## ScAl2B3N6 [Cm, No. 8], neutral boron vacancy (site 2 of 3), 36-atom supercell
HSE12 results
calculated ε(lowest unoccupied) − ε(highest occupied): 2.679 eV
cell spin magnetic moment: 1 μ_B
maximum spin magnetic moment on a single atom: 0.439 μ_B

## Ca2Pd2Au3(1 1 0) [C2/m, No. 12], 12.0 Å thick film
r²SCAN+SOC results
surface energy per unit area: 1.12 J m⁻²

## Fe11Si5 [Pm-3m], Sb substituting for Si (site 2 of 3), 20% Sb
TPSS results
average DOS within approximately ±0.4 eV of the Fermi level: 0.760 states/eV per atom
spin polarisation of the electronic states near the Fermi level: 25.98 %
cell spin magnetic moment: 13.71 μ_B
maximum spin magnetic moment on a single atom: 2.697 μ_B

## BaAg2HfSe4(0 0 1) [I222, No. 23], 8.5 Å thick film
optB88-vdW results
remark: doubtful: it includes the strain energy of another functional's geometry
surface energy per unit area: 0.38 J m⁻²

## CrPS4 [C2/m, No. 12]
LDA results
total magnetic moment per atom: 0.50 μB/atom

## Li4Ca2MgSi2N6 [C2/m, No. 12]
DD-r²SCANH results
calculated maximum bandgap in the neighbourhood of the Fermi energy: 5.464 eV
calculated ε(lowest unoccupied) − ε(highest occupied): 5.464 eV

## Pb4S3Se [Cmmm], neutral Se vacancy, 32-atom cell, from the pure elements
revTPSS results
remark: doubtful: it includes the strain energy of another functional's geometry
formation energy E_f: 2.36 eV

## Ra2LaOsO6 [Fm-3m], (110) surface, 9.1 Å film
GGA-PBEsol results
remark: not the ground state; doubtful
work function: 3.00 eV